DFT results

tetragonal rutile SnO2, +0.75% biaxial strain parallel to (001) by HSE06 -> calculated band-gap energy 2.6 eV; vs experiment: unstrained SnO2 (P42/mnm): band gap 3.6 eV (bulk)
LiLaSi3 (I4mm), constrained to the LaRhSi3 lattice by PBEsol+SOC -> calculated band-gap energy 0.0 eV
AlBP2 (P-4m2), 15 GPa by HSEsol -> calculated band-gap energy 0.8 eV
ordered Si0.5Ge0.5 (P-3m1) by PBE0@PBE -> calculated band-gap energy 1.3 eV; vs experiment: Si0.5Ge0.5 (alloy, amorphous): optical gap 1.43 eV (film, hydrogenated a-Si,Ge:H, about 50 at.% Ge, magnetron sputtered, Tauc plot)